DFT results

Crystal  Symmetry  Functional  Remark  Electron effective mass [mₑ]
Cd3Zn2S3Te2  I-4m2, No. 119  LDA  -  0.06
P2WO8  P-3m1, No. 164  r2SCAN  -  0.69
LiH3S2  C2/m, No. 12  HSE06+D3  -  0.51
Cd4ZnHgS6  Cm, No. 8  r2SCAN  -  0.14
Fe4As4SbP3  Cm  r2SCAN  -  1.39
CdHgMg4S4Se2  Pm, No. 6  HSE06  -  0.19
Ba3Mg5ZnSb6  P31m, No. 157  PBEsol  -  0.31
In5Ga3Te4Se4  Cm  LDA  doubtful: the gap is so narrow that the bands may be inverted  0.25